Q: What does r2SCAN+DMFT at 600 K with no U on the anions give for copper nickel oxide (Cu3NiO6) (Cmmm)?
A: The DMFT optical spectral weight below 0.5 eV relative to band theory is 91 %, the DMFT-calculated visible light transmission (VLT) through a 10 nm metal layer is 36 %, the flat-surface solar absorptivity calculated by DMFT is 44 %, the DMFT absorption coefficient at 5000 nm is 31.9 per μm, the DMFT-calculated reflectivity R at λ = 5000 nm is 89 % and the band gap in the paramagnetic state (DMFT optics) is 0.0 eV.